DFT results

Compound & Case & Theory & Remark & Activation energy of the vacancy hop relative to W's own (barrier difference less binding) [eV] \\
\hline
Pt on W's site in amorphous WN & mean over sites & PBEsol on r2SCAN geometries & not checked against measurements; a learned potential made the glass; some hops end in hardly any well; some hops differ from the host atom's; some hops don't start from their lowest state; sites were chosen for an easy hop of the host's atom & -0.39 \\